With r2SCAN meta-GGA, we obtain for Sn2ZrMo2S10 (space group P-3m1) an electronic density of states near the Fermi level (within about 0.4 eV) of 0.307 states/eV per atom, a spin polarization P close to the Fermi level of -8.02 % and a largest local magnetic moment (spin contribution) of 0.128 μB. Calculations on SrCaTi2O6 (space group I-42m) (at 6 GPa) with DFT (PBE) yield a calculated energy gap of 2.4 eV. With DFT (PBEsol), we obtain for BaZrPb2S7 (space group Imma) a formation enthalpy of -0.7 eV atom⁻¹. Calculations on Co4V2O9 (space group P-3c1) with PBE+U yield a formation enthalpy of -1.8 eV atom⁻¹. Calculations on Ba3ZrRuSnO9 (space group Amm2) with SevenNet-l3i5 (machine-learned potential) yield a formation enthalpy of -2.4 eV atom⁻¹. Calculations on FeRe2CSn (space group P4/mmm) with MACE-MPA-0 (machine-learned potential) (remark: not the ground state) yield a bulk elastic modulus of 318 GPa. With DFT-LDA, we obtain for HfZrTiTe6 (space group R3) (remark: doubtful: it includes the strain energy of another functional's geometry) a formation enthalpy of -0.8 eV atom⁻¹. With DFT (PBE), we obtain for NiHfF6 (space group Fm-3m) a length of lattice vector a of 8.051 Å, a mass density of 4.469 g/cm^3 and a mean nearest-neighbour (NN) spacing of 2.009 Å. With PET-OMat-S (machine-learned potential), we obtain for Pt2Al9 (space group P21/c) a formation enthalpy of -0.5 eV atom⁻¹. With GFN1-xTB (tight binding), we obtain for ordered Ge0.75Si1.25C (space group P3m1) (at 1.5 GPa) a volume of 16 Å³/atom. With PBEsol+D3, we obtain for ordered Ga0.75Al0.25As (space group I-42m) a lowest zone-center optical phonon frequency (negative if imaginary) of 73.62 cm-1. With DFT (PBE), we obtain for Sr2Cr5C4 (space group C2/m) a volume of 13 Å³/atom. Calculations on MgFeO2 (space group R-3m) (+0.8% biaxial strain in the (0001) plane) with PET-OMat-S (machine-learned potential) yield a volume of 10 Å³/atom. With SevenNet-l3i5 (machine-learned potential), we obtain for lanthanum lutetium oxide (LaLuO3) (space group P3m1) (remark: without LO-TO splitting) a top zone-centre optical mode of 509 cm-1. Calculations on Mg3CdN2I2 (space group Cmm2) with r2SCAN meta-GGA (remark: doubtful) yield a harmonic mean of the directional hole effective masses of 1.477 m_0. With PBE0@PBE, we obtain for ordered Sn0.625Ge0.375O (space group Cm) a calculated smallest valence-to-conduction band gap at the same k-point of 3.144 eV.